rSCAN gives monoclinic Mo2F5 (C2/c) (lattice parameters set to Cr2F5 values) a net magnetic moment of 0.7 μB per atom.

GLLB-SC gives a freestanding sheet of MoSeTe (both in-plane lattice constants changed by +3.6%) (remark: doubtful) a hole mass (harmonic mean over directions) of 0.544 m_e.

DFT-PBE predicts that monoclinic Ti4Pt3NiSi8 (Pm) (uniaxial [001] strain of -1%) has a lattice constant a of 5.814 Å, a lattice constant b of 3.640 Å, a lattice constant c of 11.60 Å, a density of 7.188 g/cm³, a mean distance to the nearest neighbour of 2.440 Å and a shortest distance from Pt to its first shell of neighbours of 2.415 Å.

GLLB-SC gives alpha-quartz silica (under an applied pressure of 4.5 GPa) a mean electron effective mass of 0.51 electron masses. Measurements on SiO2 (amorphous) find an electron mass of 0.5 m_e (film, tunnelling effective mass, thermally grown thin oxide, Fowler-Nordheim tunnelling).

PET-OMAD-S (machine-learned potential) gives hexagonal Pb2Bi (P63/mmc) a shear modulus (Hill average) of 3.96 GPa, a Young's modulus (Hill average) of 11.54 GPa, an elastic constant C11 of 56.13 GPa, an elastic constant C12 of 54.41 GPa, an elastic constant C13 of 24.21 GPa and an elastic constant C33 of 85.58 GPa.

MACE-MPA-0 (machine-learned potential) predicts that Ba2TiPbO6 (Amm2) has a volume of 15 Å³ per atom.

WC predicts that hexagonal CaGa2P2 (P63/mmc) (under an applied pressure of 3 GPa) (remark: without LO-TO splitting) has a highest zone-center phonon frequency of 341 cm⁻¹.

DFT-PBE gives Ta2NbMoC4 (R3m) a volume of 11 Å³ per atom.

DFT-PBEsol gives tetragonal BaPbNb2O6 (I4/mmm) a density of states within about 0.4 eV of the Fermi level of 0.297 states/eV per atom.

DFT-PBE gives cubic SrTiO3 (Pm-3m) (-0.8% biaxial strain in the (001) plane) an energy relative to the unstrained cell of 1.905 meV/atom and a mean in-plane stress, positive in tension of -2.913 GPa.

PBE+D3(BJ) predicts that trigonal TiPtSe2Te2 (P3m1) ((0001) plane strained biaxially by +1.5%) (remark: doubtful: the average over energy may be far from the value at the Fermi level itself, and can even change the other way) has a density of states within about 0.4 eV of the Fermi level of 0.418 states/eV per atom.

MEAM (force field) gives monoclinic Ni3Cu4 (C2/m) (uniaxial [010] strain of +1%) a volume of 11 Å³ per atom.